Compound; Space group; System; Theory; Remark; Result
AlN; -; Hf-on-Al substitution adjacent to the N self-interstitial (Hf_{Al}–Nᵢ), in its lowest form at each charge; DD-r2SCAN; not checked against measurements; "(0/2-) CTL above the VBM 4.91 eV; d(ET − EV)/dp, 0/-2 level 1 meV/GPa; pressure dependence of the (0/-2) level depth below EC, d(EC − ET)/dP 43 meV/GPa"
GaAs; -; B-on-Ga substitution adjacent to a missing As atom (B_{Ga}–v_{As}), net spin 0 μB at charge +3 and 1 μB at charge +2; HSE; one charge is never the lowest (negative U); "(3+/2+) CTL above the VBM 0.34 eV; (3+/2+) CTL below the CBM 1.01 eV"
indium gallium oxide (amorphous, 1 In per 2 Ga); -; "O atom (neighbours Ga at 1.81 Å (which has 4 O), In at 2.08 Å (5 O), In at 2.26 Å (5 O); 2.54 Å from the defect) at an O vacancy (charge 0; the missing O was bonded to 2 In and 1 Ga; nearest metals Ga at 1.5 Å, In at 1.8 Å, In at 2.3 Å, Ga at 3.4 Å and Ga at 3.4 Å), 1 eV broadening, energy scale calibrated to ZnO's measured peak"; r2SCAN with half a core hole; "such values missed their lab check; a learned potential made the glass"; "onset energy of the oxygen K-edge NEXAFS spectrum at the 0.25 Mb level 530.79 eV; spectral centroid Ec of the oxygen K-edge absorption in the range 528 to 548 eV 538.35 eV; photon energy of the 1st of 5 absorption maxima at the oxygen K edge 531.7 eV; photon energy of O K-edge absorption peak 2 of 5 534.4 eV; O K-edge absorption peak energy (3rd of 5 peaks) 536.6 eV; oxygen K-edge absorption peak energy (4th of 5 peaks) 540.6 eV"
RuSi; Pm3̄m; Sn diffusing by the vacancy mechanism, on Si's site, paired with a vacancy of Si, rich limits set by the pure elements or spontaneous vacancies, ignoring other compounds; r²SCAN; "this method missed its lab check; diffusion in real samples may be far faster"; "Ru-rich activation energy for diffusion via equilibrium vacancies 2.38 eV; Si-rich activation energy for diffusion via equilibrium vacancies 2.65 eV"